First-principles data

crystal, case, functional, remark, result
"GaN(0001), with OH on three in four of the top Ga atoms and H2O on the rest", "band of the O-H stretch of weakly hydrogen-bonded OH bonded to Ga (the lower in wavenumber of 2 such; 5 modes per cell), 1.0 nm² cell", r2SCAN+rVV10, the slab has an unscreened polarization field, mean length of the stretching bonds 0.970 Å; Cartesian force constant between the bond's two atoms (along the bond) 46.4 eV/Å²; hydrogen-bond length from H to O 2.30 Å
the reaction Ni(tmeda)(CH3)Cl* → Ni(tmeda)Cl* + CH3* on Ni(111), tmeda: tetramethylethylenediamine, optB88-vdW//rev-vdW-DF2, this method puts whole depositions too far uphill, reaction energy (each species adsorbed separately) -0.94 eV